Simulation summary

## NH2 adsorbed on Ru(0001) precovered with 2.9 tmm per nm², 1.02 nm² cell, tmm: trimethylenemethane
rev-vdW-DF2 results
net Bader charge on the adsorbate: -0.39 e
work function change on adsorption: -0.08 eV
highest harmonic wavenumber of the adsorbate: 3387 cm-1

## N atom adsorbed on PtSi(011), Si-terminated, in the setting with b < a < c
rev-vdW-DF2 results
remark: the surface itself rearranges
net Bader charge on the adsorbate: -1.92 e
work function change on adsorption (one adsorbate per 1.58 nm²): 0.19 eV
highest harmonic wavenumber of the adsorbate: 679 cm-1

## BF3 adsorbed on TiN(111), with a full layer of O in the places of the next N, coverage 1.08 per nm², intact
r2SCAN+rVV10 results
remark: an idealized termination
net Bader charge on the adsorbate: -0.03 e
work function change on adsorption: 0.18 eV

## cyclo-C(O)CCHCHCHCHCHCH adsorbed on Cu(111)
rev-vdW-DF2 results
net Bader charge on the adsorbate: -0.98 e
work function change on adsorption (one adsorbate per 0.9 nm²): -0.77 eV
highest harmonic wavenumber of the adsorbate: 3058 cm-1

## HCOO/Rh(111) adsorption system
rev-vdW-DF2 results
net Bader charge on the adsorbate: -0.52 e
work function change on adsorption (one adsorbate per 1.01 nm²): -0.29 eV
highest harmonic wavenumber of the adsorbate: 2947 cm-1

## CH3CH(CH3)NC(CH2)NCH(CH3)CH3/CoSi2(111) (Si-terminated)
rev-vdW-DF2 results
net Bader charge on the adsorbate: -1.30 e
work function change on adsorption (one adsorbate per 1.49 nm²): -0.84 eV
highest harmonic wavenumber of the adsorbate: 3167 cm-1

## ZrCl4 adsorbed on the α-cristobalite SiO2 (101) surface (4.9 single silanols nm⁻²), molecular adsorption, coverage 0.61 nm⁻²
r2SCAN+rVV10 results
net Bader charge on the adsorbate: -0.03 e
vacuum level shift on adsorption: 0.71 eV

## H2O adsorbed on fluorinated MgO(111), with 13.1 bridging F per nm², molecular adsorption, coverage 1.09 nm⁻²
r2SCAN+rVV10 results
net Bader charge on the adsorbate: 0.01 e
vacuum level shift on adsorption: 0.00 eV